Calculated properties

Calculations on Ge2Pb5C (space group #25) with LDA (remark: doubtful: it includes the strain energy of another functional's geometry) yield a formation energy of 0.44 eV per atom. Calculations on KLaSi2O6 (space group #225) with HSE06 yield a formation energy of -2.68 eV per atom.